Simulation summary

[DFT-r2SCAN] HfCo₅ in P6/mmm: computed energy gap = 0.0 eV
[an optimally tuned hybrid with spin-orbit coupling] NaTl2O2F3 in R-3m: computed energy gap = 2.1 eV
[DFT-HSE06] Re₃S₂Br₅ in R3: computed energy gap = 2.9 eV
[DFT-HSE06] Lu₂S₃ in Pnma: computed energy gap = 1.5 eV; vs measured: Lu2S3 (corundum, R-3c): band gap = 3.18 eV